DFT results

Mn3Cr2Sb(PO4)6 (P1); r²SCAN+U; n(Sb 5p) per atom summed over filled states: 1.1; barycentre of the filled part of the Sb 5p band referenced to the valence band edge Ev: -8.67 eV; n(P 3p) per atom summed over filled states: 1.0; barycentre of the filled part of the P 3p band referenced to the valence band edge Ev: -6.71 eV; n(O 2p) per atom summed over filled states: 5.0; barycentre of the filled part of the O 2p band referenced to the valence band edge Ev: -4.62 eV
NiCr2GeO6 (R3, No. 146); r²SCAN+U; absolute value of eQV_zz/h at the germanium nucleus: 8.60 MHz; highest zero-field quadrupole resonance frequency of the Ge nuclei: 1.43 MHz
Y3PdCu2Al3 (P-62m, No. 189); DFT-r2SCAN; n(Y 4d) per atom summed over filled states: 2.1; Y 4d-band center vs. EF (occupied states): -2.02 eV; n(Pd 4d) per atom summed over filled states: 9.3; Pd 4d-band center vs. EF (occupied states): -3.76 eV; n(Cu 3d) per atom summed over filled states: 9.7; Cu 3d-band center vs. EF (occupied states): -3.30 eV
RbGa7 (R-3m, No. 166); DFT-r2SCAN; lightness (L*): 82; CIELAB a* (+ red, − green): 0.00; CIELAB b* (+ yellow, − blue): -2; C*: 2
CsCrSnS4 (Pm, No. 6); r²SCAN+rVV10; hole effective mass along [010]: 0.53 m_e; mh* (∥ a): 6.0 m_e
ordered CaAuSb0.5As0.5 (P3m1, No. 156); DFT-r2SCAN; K0: 58 GPa
Tl3PaS4 (Cmmm, No. 65); r²SCAN+rVV10 shifted to the HSE06 gap; calculated absorption onset relative to the band gap: 0.95 eV; threshold energy for direct absorption of 10 per micrometer: 2.77 eV; α_dir(589 nm): 2.1 per μm; limiting efficiency of a 0.5-micrometre-thick solar cell based on the direct absorption spectrum: 11.9 %
Pd9InSb2 (P4/mmm, No. 123); DFT-r2SCAN; K0: 162 GPa
KAg2ReBr8 (P-1, No. 2); r²SCAN+rVV10; EFG tensor eigenvalue Vzz for K: -1.70 ×10²¹ V/m²; potassium electric field gradient (EFG) asymmetry parameter: 0.26; absolute value of eQV_zz/h at the potassium nucleus: 2.49 MHz; highest zero-field quadrupole resonance frequency of the K nuclei: 1.26 MHz; EFG tensor eigenvalue Vzz for Ag: -4.49 ×10²¹ V/m²; silver electric field gradient (EFG) asymmetry parameter: 0.40
ZnV2O2F8 (P-1, No. 2); r²SCAN+rVV10; absolute value of eQV_zz/h at the vanadium nucleus: 3.37 MHz; highest zero-field quadrupole resonance frequency of the V nuclei: 0.680 MHz; EFG tensor eigenvalue Vzz for O: -2.10 ×10²¹ V/m²; oxygen electric field gradient (EFG) asymmetry parameter: 0.34; absolute value of eQV_zz/h at the oxygen nucleus: 1.30 MHz; highest zero-field quadrupole resonance frequency of the O nuclei: 0.381 MHz
ErIrGa (Pnma, No. 62); DFT-r2SCAN; elastic constant C44: 66.8 GPa; elastic constant C55: 37.3 GPa; elastic constant C66: 20.5 GPa
MgAu5 (C2/m, No. 12); DFT-r2SCAN; elastic constant C46: -3.2 GPa
C16H15NO5 (P2_1, No. 4); r²SCAN+rVV10 shifted to the HSE06 gap; index of refraction for b-polarized light (589 nm): 1.71; n (λ = 589 nm, E at 29° to a): 1.76; n(589 nm) at 33° from c: 1.88
Y3CuAl3Ge2 (P-62m, No. 189); DFT-r2SCAN; bare Drude plasma energy: 3.46 eV; unscreened plasma energy (minimum over polarisation directions): 3.00 eV; ħω of the lowest plasmon: 15.05 eV; total solar absorptance of an opaque surface: 45 %; visible transmittance T_vis at a film thickness of 10 nm: 21 %; width of the hyperbolic region: 0.00 eV
CoSeO3·H2O (P2_1/c, No. 14); r²SCAN+U+rVV10 shifted to the HSE06 gap; threshold energy for direct absorption of 1 per micrometer: 4.75 eV; calculated absorption onset relative to the band gap: 0.10 eV; threshold energy for direct absorption of 10 per micrometer: 5.57 eV; α_dir(589 nm): 0.00 per μm; limiting efficiency of a 0.5-micrometre-thick solar cell based on the direct absorption spectrum: 0.0 %
AgMg2WO6 (P21/c); DFT-r2SCAN; K0: 137 GPa
Hg3MoF6 (C2/m); r²SCAN+U+rVV10; Mo–F nearest-neighbor distance: 1.86 Å; nearest-neighbour spacing d(Hg–Hg): 2.87 Å
Ge3Te2Se (P3m1); r²SCAN+rVV10 shifted to the HSE06 gap; refractive index perpendicular to the c axis at 589 nm: 5.74; refractive index at 589 nm for light polarized along c: 6.18
Na3Ho3SnS8 (R-3m, No. 166); DFT-r2SCAN; electron effective mass in the ab plane: 0.27 m_e; electron m* (∥ c): 1.2 m_e
Fe2Si3 (P-3m1); DFT-r2SCAN; elastic shear modulus: 118 GPa; Young's modulus of elasticity: 302 GPa; Poisson's ratio ν: 0.28; mass density: 5.59 g/cm3; bulk modulus B: 226 GPa; universal elastic anisotropy index: 0.26
Sc2CoIn8 (P4/mmm, No. 123); DFT-r2SCAN; V/N: 21.5 Å³ per atom
Sc3Zr3CuTe2 (P-62m, No. 189); DFT-r2SCAN; n(Sc 3d) per atom summed over filled states: 1.9; Sc 3d-band center vs. EF (occupied states): -1.44 eV; n(Zr 4d) per atom summed over filled states: 3.3; Zr 4d-band center vs. EF (occupied states): -1.49 eV; n(Cu 3d) per atom summed over filled states: 9.5; Cu 3d-band center vs. EF (occupied states): -3.74 eV
Rb3NiO2 (P41212); DFT-HSE06; calculated lowest direct bandgap: 2.77 eV
RhAu5Zn8 (I-4, No. 82); DFT-r2SCAN; volume-normalized absorption cross section of a small nanosphere in water (400–700 nm): 13 μm²/μm³; volume-normalized absorption cross section of a small nanosphere in water (700–1350 nm): 2.4 μm²/μm³